Q: What does r²SCAN+rVV10 with HSE06 band edges give for rhombohedral Bi₂Se₃ (0001)/rhombohedral NaYS₂ (0001)?
A: The valence band step from the substrate to the film is -0.967 eV and the conduction band step from the substrate to the film is -3.93 eV.